Simulation summary

[HSE] Zn₄Se₂STe [I-42m] (remark: doubtful: it includes the strain energy of another functional's geometry): E_mix (ref. Zn₄Se₃Te and Zn₄S₃Te, both I-42m) = -2.052 meV/atom
[HISS+SOC] Zn₄SeS₂Te [I-4] (remark: doubtful: it includes the strain energy of another functional's geometry): E_mix (ref. Zn₄Se₃Te and Zn₄S₃Te, both I-42m) = -1.216 meV/atom